First-principles data

Al6P4AsSb in P3m1 was studied in HSE06, where its electron band mass equals 0.36 m0.
potassium silver aluminum sulfide (KAgAl2S4) in I-42m, #121 was studied in AK13, where its electron band mass equals 0.54 m0.
magnesium mercury zinc telluride (Mg2HgZnTe4) in I-42m, #121 was studied in PBEsol+U, where its electron band mass equals 0.10 m0.
YAl2B2N5 in Imm2, #44 was studied in SCAN, where its electron band mass equals 0.41 m0.
MgZnSi2Sb3P in P1, #1 was studied in r²SCAN, where its electron band mass equals 0.18 m0.
ordered Cs0.25K0.75H in I4/mmm, #139 was studied in GGA-PBEsol, where its electron band mass equals 0.51 m0.
Within r²SCAN, ordered Ga0.5Al0.5Sb in P21/m, #11 is found to have an electron band mass of 0.20 m0.
Within r²SCAN, half-Heusler TaIrGe is found to have an electron band mass of 0.28 m0.